DFT results

Mg3Nb2O7F (P1, triclinic), short dopant–dopant distance
functional: DSH
calculated maximum bandgap in the neighbourhood of the Fermi energy: 3.333 eV
calculated HOMO-LUMO gap: 3.253 eV
total spin moment ms of the cell: 2 μB
highest spin magnetic moment among all atomic sites: 0.474 μB

CoSn2 (I4/mcm, tetragonal), gallium at the cobalt position, substituted fraction x = 1/8
functional: LDA
electronic DOS in a window of about ±0.4 eV centered on the Fermi energy: 0.558 states/eV per atom

CaCo2Sn2 (I4/mmm), (101) surface, 3.9 Å film
functional: r2SCAN
work function φ: 4.33 eV

L12 CrPt3 (Pm-3m, cubic), zirconium at the chromium position, substituted fraction x = 1/8
functional: r2SCAN-L
electronic DOS in a window of about ±0.4 eV centered on the Fermi energy: 1.085 states/eV per atom
spin polarisation near the Fermi level: 48.22 %
total spin moment ms of the cell: 20.35 μB
highest spin magnetic moment among all atomic sites: 3.069 μB

NbRh2Al3 (P4/mmm, tetragonal), mercury at the aluminum position (8-fold site), substituted fraction x = 1/12
functional: HSE06
electronic DOS in a window of about ±0.4 eV centered on the Fermi energy: 0.274 states/eV per atom

PtNi3Al4 (I4/mmm, tetragonal)
functional: r2SCAN
a-axis length: 4.113 Å
c lattice constant: 11.79 Å
density ρ: 7.982 g/cm3
average nearest-neighbor distance ⟨dNN⟩: 2.499 Å
minimum distance between any two atoms: 2.475 Å

BaVSn2F8 (P-1), (010) surface, 5.5 Å film
functional: HSE06
valence band maximum below the vacuum level: 4.20 eV

Ca2Pt3Cu (R-3m, rhombohedral), manganese at the copper position, substituted fraction x = 1/4
functional: r2SCAN+rVV10
electronic DOS in a window of about ±0.4 eV centered on the Fermi energy: 0.455 states/eV per atom
spin polarisation near the Fermi level: 1.20 %
total spin moment ms of the cell: 4.259 μB
highest spin magnetic moment among all atomic sites: 3.975 μB

Au2AgInSb (P3m1, trigonal), neutral antimony-on-indium antisite, 30-atom simulation cell
functional: OFR2
electronic DOS in a window of about ±0.4 eV centered on the Fermi energy: 0.394 states/eV per atom

CaAg (Pm-3m, cubic)
functional: LDA
electronic DOS in a window of about ±0.4 eV centered on the Fermi energy: 0.683 states/eV per atom

MnFeAl2 (Fm-3m), (110) surface, 6.1 Å film
functional: optPBE-vdW
net magnetic moment μ: 1.06 μB/atom

SrSn2As2 (R-3m)
functional: HISS+SOC
remark: doubtful: the gap is so narrow that the bands may be crossed or inverted
calculated lowest direct band-gap energy E_dir: 0.056 eV

Mg5MnPt6 (Immm, orthorhombic)
functional: HSE06
remark: doubtful: it includes the strain energy of another functional's geometry
E_form: -0.96 eV per atom

CsZnInP2 (C2/m), (010) surface, 4.2 Å film
functional: BEEF-vdW
conduction band minimum below the vacuum level: 2.81 eV

Hg2ZnSTe2 (Cm, monoclinic), neutral sulfur-site vacancy (next to 1 Hg and 3 Zn), 36-atom supercell, elemental reference states
functional: PET-MAD-S 1.6 (machine-learned potential)
formation energy E_f: 1.73 eV

In5N3P2 (Cm, monoclinic), tin at the indium position (site 3 of 5), substituted fraction x = 1/15
functional: HSE06
electronic DOS in a window of about ±0.4 eV centered on the Fermi energy: 0.058 states/eV per atom

In4Al2P3Sb2As (R3, rhombohedral)
functional: r2SCAN
remark: doubtful: the gap is so narrow that the bands may be inverted
directional harmonic mean hole mass ⟨1/mh*⟩⁻¹: 0.159 m_0

In4Ga2PAs5 (C2, monoclinic), tin at the indium position (next to 3 As and 1 P), substituted fraction x = 1/12
functional: SevenNet-0 (machine-learned potential)
energy of substitution: 0.39 eV

NbW3S6Se2 (Imm2, orthorhombic), antimony at the selenium position, substituted fraction x = 1/4
functional: r2SCAN+D3(BJ)-ATM+SOC
remark: doubtful: it includes the strain energy of another functional's geometry
energy of substitution: 2.21 eV

In3PSb2 (P-3m1, trigonal), sulfur at the phosphorus position, substituted fraction x = 1/4
functional: r2SCAN
a-axis length: 4.097 Å
c lattice constant: 10.63 Å
average bond length at the dopant site (6 nearest neighbors): 2.859 Å
change in average atomic volume: 0.451 %

CsTe (Pbam, orthorhombic), phosphorus at the tellurium position, substituted fraction x = 1/16
functional: PBEsol
total spin moment ms of the cell: 1 μB
highest spin magnetic moment among all atomic sites: 0.363 μB

Nb4Ru (110) surface (C2/m, monoclinic), 12.7 Å thick film
functional: HSE03+SOC
calculated bandgap energy: 0.00 eV

A15 V3Au (Pm-3n), Ta substituting for Au, 1 in 8
functional: HSE06
energy of substitution: -0.42 eV

Fe6GaGe (Fm-3m)
functional: PBEsol
bulk modulus: 206 GPa